Simulation summary

When FePt3Pd2 [Pmmm] is calculated with PBE, the formation energy is -0.1 eV per atom.